With DFT-r2SCAN, we obtain for an O atom (bonded to 1 Ga and 2 Zn; 3.80 Å from the defect) at an O vacancy (charge 0; the missing O was bonded to 2 In and 1 Ga; nearest metals In at 1.7 Å, In at 1.9 Å, Ga at 2.6 Å, Ga at 3.1 Å and Ga at 3.4 Å) in amorphous mixed oxide of indium, gallium and zinc in the atomic proportions 3:2:1 (remark: not checked against measurements; a learned potential made the glass; with the core hole its sign may differ) an initial-state O 1s binding-energy shift (relative to its element's mean in the defect-free film) of -0.25 eV and an initial-state O 1s binding-energy shift (relative to the same atom without the defect) of -0.05 eV. With DFT-r2SCAN, we obtain for an O atom (bonded to 1 In and 3 Zn; 3.63 Å from the defect) at an O vacancy holding one H (charge -1; as H on metal; the missing O was bonded to 2 In and 1 Zn; nearest metals Zn at 1.9 Å, In at 2.1 Å, In at 2.2 Å, Zn at 2.6 Å and Zn at 2.9 Å) in amorphous In-Zn-O with In:Zn = 1:3 (remark: not checked against measurements; a learned potential made the glass; it may ionize in a larger cell; metals trap two of the electrons, and in HSE06 such forms are almost never as stable as charge +1; without the cell's charged background, about 0.2 eV higher per unit of positive charge; with the core hole its sign may differ) an initial-state O 1s binding-energy shift (relative to its element's mean in the defect-free film) of -0.08 eV and an initial-state O 1s binding-energy shift (relative to the same atom without the defect) of -0.06 eV.